Calculated properties

Calculations on an ordered alloy formed by replacing 1 out of every 16 Cu atoms with Ru in copper (Cu) [Fm3̄m, No. 225] (neutral Cu₁₅Ru cell with Im-3m symmetry, [110] tension, lateral contraction and shears free to relax) with DFT-PBEsol (remark: not checked against measurements; earlier instabilities weren't tested; too small to tell from the k-mesh's error) yield a change in ideal tensile strength relative to the pure host of -1.9 %.